Calculated properties

Within r²SCAN, P interstitial in a-Ta4N (relaxed from the largest voids, site-averaged) (remark: a learned potential made the glass) is found to have an atoms-in-molecules (AIM) charge on P at the saddle of the easiest diffusion jump of -1.49 e, a Bader atomic volume of P at the saddle point of the lowest-barrier jump of 18.5 Å³, a magnetic moment of P at the saddle point of the lowest-barrier hop of 0 Bohr magnetons and a shortest interatomic distance to P at the saddle point of the minimum-barrier jump of 2.41 Å.
Within ωB97X-D3(BJ), an intermediate in the gas-phase protonolysis reaction PtF6 + HCl → PtClF5 + HF (triplet, whose only reacting bonds are the old Pt-F and the new H-F) is found to have an interatomic distance R(Pt-F) for the bond cleaved during the reaction of 2.10 Å, a MBO of the Pt–F bond that breaks in the reaction of 0.35, an interatomic distance R(H-Cl) for the bond cleaved during the reaction of 1.87 Å, a MBO of the H–Cl bond that breaks in the reaction of 0.25, a Pt–Cl distance (bond formed in the reaction) of 3.66 Å and a bond order (Mayer) of the Pt–Cl bond formed on going from reactants to products of 0.00.
An O atom (bonded to 2 Ga and 2 Zn at 1.86 to 2.17 Å) in amorphous gallium zinc oxide with an atomic Ga:Zn ratio of 1:5 (no defects, quench #6) was studied in r²SCAN (remark: such values missed their lab check; a learned potential made the glass), where its C_Q (e²qQ/h) of ¹⁷O equals 3.74 MHz and its quadrupolar asymmetry parameter ηQ equals 0.75.
Within HSE06 on r2SCAN geometries, an O atom (bonded to 4 In; 3.91 Å from the defect) at an O vacancy holding two H (charge 0; as two H on metals; the missing O was bonded to 3 In; nearest metals In at 2.2 Å, In at 2.3 Å, In at 2.4 Å, In at 3.2 Å and In at 3.2 Å) in amorphous In2O3 (remark: such values missed their lab check; a learned potential made the glass) is found to have a C_Q (e²qQ/h) of ¹⁷O of -2.01 MHz.